Simulation summary

Al(IO3)3 (space group P6_3, #173)
functional: HSE
atomic volume: 14.4 Å³/atom

FeIr2 intermetallic (space group Cmmm, #65)
functional: r²SCAN
atomic volume: 13.7 Å³/atom